| Crystal | Case | Functional | Remark | Diffusion activation energy normal to [100], including the defect formation energy, for the stoichiometric crystal at 300 °C [eV] |
|---|---|---|---|---|
| Ca-site vacancy at the Ca/Si-terminated surface of the CrB-type CaSi(001) slab | bulk-truncated surface | DFT-PBEsol | the same calculation in r2SCAN missed its lab check on pure metals' adatoms; its lowest form is Si vacancy plus Si on Ca's site; a lower path may exist; may not be converged with the cell's size; this ideal face wouldn't be stable in equilibrium | 3.36 |